Co5Ga [Cmmm]; DFT-PBEsol; energy of formation -0.1 eV per atom
Al2AsSb [P-4m2]; DFT (LDA); energy of formation -0.3 eV per atom
TaVMo2 [C2/m]; SevenNet-0 (machine-learned potential); energy of formation -0.1 eV per atom
MgRhGa [P-62m]; optB88-vdW (remark: doubtful: it includes the strain energy of another functional's geometry); energy of formation -0.5 eV per atom